Computed values

tetragonal AgNa2O4P [No. 121] | AM05 | harmonic average of the effective mass of holes over crystal directions: 1.706 m_e
trigonal I6PbTlY [No. 149] | r2SCAN+SOC | harmonic average of the effective mass of holes over crystal directions: 1.412 m_e
trigonal Ga2S3TeTl2 [No. 156], P = 2 GPa | HISS | calculated E_g: 0.9 eV
rhombohedral Al3Sc [No. 166], at the lattice parameters of YAl3 | MS-B86bl | N(E) within ~0.4 eV of E_F: 0.393 states/eV per atom
monoclinic GeNa2PbSe4 [No. 8] | SevenNet-l3i5 (machine-learned potential) | heat of formation: -0.7 eV per atom
tetragonal AlSc2Zr [No. 123], at the lattice parameters of MgSc2Zr | PBEsol | basal-plane resistivity scaling figure of merit (ρ_0λ): 13.13 10⁻¹⁶ Ω m² | (ρλ)_c: 23.84 10⁻¹⁶ Ω m²
orthorhombic SSeSi [No. 65] | PBEsol on HSE06 bands + spin-orbit coupling | orientation-averaged electron mobility at room temperature: 152.9 cm²/Vs
monoclinic Ag5FH4 [No. 12], at the lattice parameters of Na5H4F | r2SCAN | avg. NN distance r_NN: 1.879 Å | mean distance between the silver site and the 6 closest atoms: 2.408 Å
orthorhombic MgNiPt2 [No. 65] | HSE06 | heat of formation: -0.7 eV per atom
monoclinic Se5SiSr2 [No. 8], at the lattice parameters of Ba2SiSe5 | optB88-vdW | calculated lowest direct bandgap: 1.055 eV
rhombohedral C4Mo3Ti4Zr [No. 160] | PBEsol (remark: without LO-TO splitting) | highest Γ-point phonon frequency: 699 1/cm
cubic CoFeNbSi [No. 216] | LDA (remark: doubtful: it includes the strain energy of another functional's geometry) | heat of formation: -0.4 eV per atom
tetragonal LaMo5 [No. 123] | PBEsol | N(E) within ~0.4 eV of E_F: 1.028 states/eV per atom | max. Γ phonon freq. (computed cell): 244.6 1/cm
Sr4N2HBr [R-3m] | TPSS | V/N: 22 Å³ per atom
cubic MgOZr3 [No. 221] | r2SCAN | a-axis lattice constant: 4.506 Å | density ρ: 5.699 g/cm3 | avg. NN distance r_NN: 2.440 Å | mean separation ⟨d⟩ between magnesium and its 12 closest neighbors: 3.186 Å
CaO2 [C2/c], -3% biaxial strain in the (001) plane | r2SCAN | a-axis lattice constant: 6.889 Å | lattice constant b: 3.461 Å | lattice constant c: 6.788 Å | density ρ: 3.342 g/cm3 | avg. NN distance r_NN: 1.786 Å | shortest bond length from Ca to its first coordination sphere: 2.370 Å [expt.: unstrained CaO2 (I4/mmm): density 3.23 g/cm³]